CdMg3Se4 (R-3m); DFT (r2SCAN) (remark: without LO-TO splitting); maximum zone-center phonon frequency (no LO-TO splitting): 322 cm^-1
CoRu3 (C2/m, #12); hybrid DFT (HSE06); DOS within ~0.2 eV of E_F: 0.741 states/eV per atom; mean Fermi speed: 5.832 10⁵ m/s
NiSi2P3 (Imm2, #44), uniaxial strain ∥ [100]: +2%; DFT-LDA; mean atomic volume: 16.7 Å³ per atom
TaNb2Si2 (P4/mbm, #127); SOGGA11; DOS within ~0.2 eV of E_F: 0.595 states/eV per atom
RbMgH2F (P4/mmm, #123), uniaxial strain ∥ [110]: +1.5%; PBEsol+D4; static k value: 8.6
ScCo2NiC (P4/mmm, #123); MS-PBEl; DOS within ~0.4 eV of E_F: 0.647 states/eV per atom
CaLaAg2As2 (P-3m1, #164); DFT (r2SCAN); DOS within ~0.2 eV of E_F: 0.349 states/eV per atom; direction-averaged Drude plasma frequency: 2.857 eV; unscreened plasma energy in the basal plane: 3.271 eV; c-axis Drude plasma frequency: 1.756 eV; product of resistivity and electron mean free path, averaged over directions: 28.03 10⁻¹⁶ Ω m²; basal-plane ρλ: 21.90 10⁻¹⁶ Ω m²
Sc2HfIn3 (P4/mmm, #123); hybrid DFT (HSE06); DOS within ~0.2 eV of E_F: 0.660 states/eV per atom
Mo2Ru3Ni (P3m1), +2.25% shear strain between [11-20] and [1-100]; PET-OMat-S (machine-learned potential); E_strain: 1.748 meV/atom; shear stress: 1.804 GPa
Ag2GeS3 (Cmc21, #36); DFT (r2SCAN); lowest zone-center optical phonon frequency (negative if imaginary): 26.25 cm^-1
Ag2Cu3Al2 (C2/m, #12), uniaxial strain ∥ [001]: -2%; DFT (PBEsol); lowest zone-center optical phonon frequency (negative if imaginary): 85.75 cm^-1
HfRuIrAl (F-43m, #216); DFT-LDA (remark: without LO-TO splitting); maximum zone-center phonon frequency (no LO-TO splitting): 288 cm^-1
α-Zr (P63/mmc), +3% shear strain between [11-20] and [0001]; PET-MAD-S 1.6 (machine-learned potential); E_strain: 1.673 meV/atom; shear stress: 0.712 GPa
TaNbAsP (Pmm2, #25), (001) biaxial strain, ε = -3%; hybrid DFT (HSE06); DOS within ~0.2 eV of E_F: 0.103 states/eV per atom; E_strain: 36.70 meV/atom; mean biaxial stress (tension positive): -11.98 GPa
InAl2As3 (Imm2, #44), (001) biaxial strain, ε = -1.2%; hybrid DFT (HSE06); calculated bandgap: 1.96 eV
W3Nb (Pmm2, #25); DFT (PBEsol) (remark: without LO-TO splitting); maximum zone-center phonon frequency (no LO-TO splitting): 284 cm^-1
NbNi3 (Pm-3n, #223); DFT (PBEsol) (remark: without LO-TO splitting); maximum zone-center phonon frequency (no LO-TO splitting): 371 cm^-1
TaCr2Mn (F-43m, #216), (111) biaxial strain, ε = +2.4%; hybrid DFT (HSE06); DOS within ~0.2 eV of E_F: 0.275 states/eV per atom; mean Fermi speed: 2.810 10⁵ m/s; E_strain: 15.29 meV/atom; mean biaxial stress (tension positive): 8.690 GPa
Sc4As3Se (Pm-3m, #221); DFT (r2SCAN); mean atomic volume: 20.5 Å³ per atom
ZrPt2S2Te4 (P3m1, #156); HISS; calculated bandgap: 0.00 eV
YB2C2 (P4/mbm, #127), at the lattice parameters of LaB2C2; MS-B86bl; DOS within ~0.2 eV of E_F: 0.201 states/eV per atom
CdIn4P4Se (R3m, #160), applied [1-100]–[11-20] shear of +1.2%; PBE0+SOC; calculated lowest direct band-gap energy E_dir: 1.797 eV; E_strain: 0.417 meV/atom; shear stress: 0.425 GPa
antiperovskite Mg3NAs (Pm-3m); hybrid DFT (HSE06); calculated lowest direct band-gap energy E_dir: 2.330 eV
ScRuNiAl (F-43m); hybrid DFT (HSE06); calculated bandgap: 0.00 eV